First-principles data

## ordered Zr0.5Ti1.5Te2P, two-dimensional (2D) nanosheet
PBE results
remark: doubtful: it includes the strain energy of another functional's geometry
energy of mixing from Ti2Te2P and Zr2Te2P as such sheets: 12.84 meV/atom